r2SCAN molecular dynamics gives the recoil ejection of GeCl from the surface of Cl-modified Ge(100) (3.1 Cl atoms/nm² added to the clean p(2×2) buckled-dimer surface) (kick along the outward normal to the group GeCl as a whole, which has 3 Ge-Ge bonds to the surface and whose Ge lies 2.03 Å below the highest atom, 1.28 nm² cell at 0 K) (remark: not checked against measurements) an estimated outward translational kinetic energy of emitted GeCl far from the surface, given a recoil of 6.1 eV of 0.12 eV and an estimated outward translational kinetic energy of emitted GeCl far from the surface, given a recoil of 6.884 eV of 1.21 eV.